We ran PBEsol on barium strontium arsenide (BaSr₂As₂) in P3̄m1 (remark: doubtful: two programs disagree under PBEsol) and found that its electron effective mass is 0.61 mₑ.

We ran r²SCAN on Li2TlGaTe4 in I-4 (remark: doubtful) and found that its electron effective mass is 0.49 mₑ.

When barium gold nitride (Ba₂AuN) in R3̄m is calculated with mTASK, the electron effective mass is 0.30 mₑ.

When Na2HgSiSe4 in I-42m is calculated with r²SCAN+D3(BJ)-ATM, the electron effective mass is 0.19 mₑ.

When Al₆AsP₃Sb₂ in P1 is calculated with r²SCAN, the electron effective mass is 0.33 mₑ.

When barium zirconium tin oxide (Ba₂ZrSnO₆) in P4/mmm is calculated with r²SCAN, the electron effective mass is 0.33 mₑ.

When AcAs₄CsKLaLi₄ in Cm is calculated with LDA (remark: doubtful), the electron effective mass is 0.25 mₑ.

We ran MN12-L on Ag₂Ba₂H₂SeTe in P4mm and found that its electron effective mass is 0.27 mₑ.

We ran r²SCAN+D4 on strontium selenogallate in I422 and found that its electron effective mass is 0.34 mₑ.

When francium cesium scandium fluoride (Fr₂CsScF₆) in I4/m is calculated with r²SCAN, the electron effective mass is 0.41 mₑ.

We ran r²SCAN on CaSe₃SnSr₂Te in Pm (remark: doubtful) and found that its electron effective mass is 0.32 mₑ.

When O₆SSb₂ in C2/c is calculated with AK13, the electron effective mass is 1.62 mₑ.

We ran LAK on Al₄As₄CdTe in R3m and found that its electron effective mass is 0.37 mₑ.

When Al6As5Sb in Pmm2 is calculated with r²SCAN (remark: doubtful), the electron effective mass is 0.29 mₑ.

We ran r²SCAN+D3(BJ) on BrN₃Sr in P2₁/m and found that its electron effective mass is 1.09 mₑ.

We ran PBEsol on BiCa₂Cd₂K₄Sb₃ in Fmm2 and found that its electron effective mass is 0.09 mₑ.

When AlBrHgS in P3m1 is calculated with vdW-DF3-opt2 (remark: doubtful), the electron effective mass is 0.26 mₑ.

When W4S6TeSe in Cm is calculated with optPBE-vdW, the electron effective mass is 0.60 mₑ.

When AsInS₃ in Cmc2₁ is calculated with optB88-vdW, the electron effective mass is 0.29 mₑ.

When At₆Cs₂K₃Rb in Cm is calculated with optB88-vdW, the electron effective mass is 0.27 mₑ.

When LiK2AlCl6 in Fm-3m is calculated with PBEsol, the electron effective mass is 0.54 mₑ.

We ran PBEsol on BaMgC2O6 in R-3 and found that its electron effective mass is 1.01 mₑ.

When Ca2SeF2 in I4/mmm is calculated with HLE17, the electron effective mass is 0.83 mₑ.

When As₂S₂Se in R3m is calculated with r²SCAN+D3(BJ) (remark: doubtful: two programs disagree under rev-vdW-DF2), the electron effective mass is 0.22 mₑ.

When As₂BeMgP₂PbSn in P1 is calculated with r²SCAN (remark: doubtful), the electron effective mass is 0.18 mₑ.

When Cl₂La₂OS₃Sn₂ in Pm is calculated with PBEsol, the electron effective mass is 0.49 mₑ.

We ran r²SCAN+D3(BJ) on P₂STe₂ in R3̄m and found that its electron effective mass is 0.10 mₑ.

When magnesium molybdenum nitride (MgMoN₂) in P6₃mc is calculated with HSE06, the electron effective mass is 0.52 mₑ.

When cesium sodium tantalum sulfide (CsNa₂TaS₄) in I4̄2m is calculated with LDA, the electron effective mass is 0.95 mₑ.

We ran rVV10 on As₄BeGe₂Mg in I4̄ and found that its electron effective mass is 0.19 mₑ.

When Cl₂Li₄O in I4/mmm is calculated with r²SCAN+D3(BJ)-ATM, the electron effective mass is 0.55 mₑ.

We ran r²SCAN on AgHgLiSe₃SiTe in P1 and found that its electron effective mass is 0.16 mₑ.